First-principles data

At the DFT-PBEsol level, the (100) face of orthorhombic HfNb₂IrO₈ (Cmmm, #65) (10.2 Å thick film) shows a computed electronic band gap of 0.00 eV.
At the DFT-HSE06 level, the (001) face of orthorhombic YCo₂In (Pmma, #51) (21.2 Å thick film) shows a computed electronic band gap of 0.00 eV.